monoclinic AgCdAlTe₃ (Cm, #8) | HSE06 with spin-orbit coupling where it matters, averaged at 300 K, over all directions | HSE06 mean hole effective mass m_h*: 0.39 m₀
monoclinic In₅As₃Se₃ (Cm, #8), carriers: holes | HSE06 with spin-orbit coupling where it matters, averaged at 300 K, over all directions | HSE06 mean hole effective mass m_h*: 0.50 m₀
cubic MgCd₃Se₄ (P-43m, #215) | HSE06 with spin-orbit coupling where it matters, averaged at 300 K, over all directions | HSE06 mean hole effective mass m_h*: 0.86 m₀
tetragonal Ag₂MgSiS₄ (I-42m, #121) | HSE06 with spin-orbit coupling where it matters, averaged at 300 K, over all directions | HSE06 mean hole effective mass m_h*: 1.34 m₀
wurtzite BP | HSE06 with spin-orbit coupling where it matters, averaged at 300 K, over all directions | HSE06 mean hole effective mass m_h*: 0.45 m₀
orthorhombic CsNd₂CuS₄ (Cmcm, #63), carriers: holes | HSE06 with spin-orbit coupling where it matters, averaged at 300 K, over all directions (remark: without spin-orbit coupling) | HSE06 mean hole effective mass m_h*: 2.05 m₀
CuAu-ordered InGaP₂ | HSE06 with spin-orbit coupling where it matters, averaged at 300 K, over all directions | HSE06 mean hole effective mass m_h*: 0.47 m₀
Ag2HgSnSeS3 (Cm) | HSE06 with spin-orbit coupling where it matters, averaged at 300 K, over all directions | HSE06 mean hole effective mass m_h*: 0.67 m₀
monoclinic Ag₂CdSiTe₂S₂ (C2, #5) | HSE06 with spin-orbit coupling where it matters, averaged at 300 K, over all directions | HSE06 mean hole effective mass m_h*: 0.79 m₀
orthorhombic Ba₂ZnAs₂ (Ibam, #72) | HSE06 with spin-orbit coupling where it matters, averaged at 300 K, over all directions | HSE06 mean hole effective mass m_h*: 0.68 m₀
chalcopyrite AgGaSe₂ | HSE06 with spin-orbit coupling where it matters, averaged at 300 K, over all directions | HSE06 mean hole effective mass m_h*: 0.53 m₀
AgZnInTe3 (Cm) | HSE06 with spin-orbit coupling where it matters, averaged at 300 K, over all directions | HSE06 mean hole effective mass m_h*: 0.34 m₀
rocksalt CaTe (Fm-3m, #225) | HSE06 with spin-orbit coupling where it matters, averaged at 300 K, over all directions | HSE06 mean hole effective mass m_h*: 0.47 m₀
CdAsP (Pna21) | HSE06 with spin-orbit coupling where it matters, averaged at 300 K, over all directions | HSE06 mean hole effective mass m_h*: 0.76 m₀
tetragonal Mg₃Hg₂S₅ (I-4m2, #119) | HSE06 with spin-orbit coupling where it matters, averaged at 300 K, over all directions | HSE06 mean hole effective mass m_h*: 1.29 m₀
monoclinic Cu₂Ga₂Te₃Se (C2, #5) | HSE06 with spin-orbit coupling where it matters, averaged at 300 K, over all directions | HSE06 mean hole effective mass m_h*: 0.44 m₀
orthorhombic LaNdSe₃ (Pnma, #62) | HSE06 with spin-orbit coupling where it matters, averaged at 300 K, over all directions (remark: without spin-orbit coupling) | HSE06 mean hole effective mass m_h*: 0.71 m₀
MgHfN2 (I41/amd) | HSE06 with spin-orbit coupling where it matters, averaged at 300 K, over all directions | HSE06 mean hole effective mass m_h*: 0.58 m₀
tetragonal HgBeTe₂ (I-42d, #122) | HSE06 with spin-orbit coupling where it matters, averaged at 300 K, over all directions | HSE06 mean hole effective mass m_h*: 0.44 m₀
monoclinic Ag₂HgSiTe₃Se (Cm, #8) | HSE06 with spin-orbit coupling where it matters, averaged at 300 K, over all directions | HSE06 mean hole effective mass m_h*: 0.29 m₀
BeGa2S4 (I-4) | HSE06 with spin-orbit coupling where it matters, averaged at 300 K, over all directions | HSE06 mean hole effective mass m_h*: 0.90 m₀
monoclinic Cu₂HgSiSeS₃ (Cm, #8) | HSE06 with spin-orbit coupling where it matters, averaged at 300 K, over all directions | HSE06 mean hole effective mass m_h*: 0.65 m₀
orthorhombic CuGeAsS (Pmn2₁, #31), carriers: holes | HSE06 with spin-orbit coupling where it matters, averaged at 300 K, over all directions | HSE06 mean hole effective mass m_h*: 0.42 m₀
AlGeTe3 (P-31m) | HSE06 with spin-orbit coupling where it matters, averaged at 300 K, over all directions | HSE06 mean hole effective mass m_h*: 0.31 m₀
GaAl3As4 (P-43m) | HSE06 with spin-orbit coupling where it matters, averaged at 300 K, over all directions | HSE06 mean hole effective mass m_h*: 0.52 m₀
cubic In₇AlAs₈ (F-43m, #216) | HSE06 with spin-orbit coupling where it matters, averaged at 300 K, over all directions | HSE06 mean hole effective mass m_h*: 0.48 m₀
chalcopyrite BeSnAs₂ | HSE06 with spin-orbit coupling where it matters, averaged at 300 K, over all directions | HSE06 mean hole effective mass m_h*: 0.32 m₀
ilmenite-type ZnSnO₃ (R-3, #148) | HSE06 with spin-orbit coupling where it matters, averaged at 300 K, over all directions | HSE06 mean hole effective mass m_h*: 3.82 m₀
monoclinic Ag₂ZnGeTeS₃ (Cm, #8) | HSE06 with spin-orbit coupling where it matters, averaged at 300 K, over all directions | HSE06 mean hole effective mass m_h*: 0.82 m₀
BaZnO2 (P3121), carriers: holes | HSE06 with spin-orbit coupling where it matters, averaged at 300 K, over all directions | HSE06 mean hole effective mass m_h*: 4.13 m₀
rhombohedral ZnInAsTe (R3m, #160) | HSE06 with spin-orbit coupling where it matters, averaged at 300 K, over all directions | HSE06 mean hole effective mass m_h*: 0.49 m₀
rhombohedral Pb₂SeS (R-3m, #166) | HSE06 with spin-orbit coupling where it matters, averaged at 300 K, over all directions | HSE06 mean hole effective mass m_h*: 0.09 m₀